r²SCAN + T-matrix and Boltzmann transport predicts that a silicon-for-oxygen substitution (Si_O) in bixbyite In2O3 (q = +4, Si relaxed into a vacancy–Si_i-like complex, phonon–electron scattering omitted, n_def = 1 × 10^20 cm^-3) (remark: this method missed its lab check on dopants that give free carriers; the defect's scattering is probably a little low) has an average phonon-defect scattering rate at 0.5 THz due to force-constant changes only of 1.4 ns⁻¹, an average phonon-defect scattering rate at 1 THz due to force-constant changes only of 35 ns⁻¹, an average phonon-defect scattering rate at 1.5 THz due to force-constant changes only of 300 ns⁻¹, an average phonon-defect scattering rate at 2 THz due to force-constant changes only of 270 ns⁻¹, an average phonon-defect scattering rate at 3 THz due to force-constant changes only of 210 ns⁻¹ and an average phonon-defect scattering rate at 4 THz due to force-constant changes only of 180 ns⁻¹.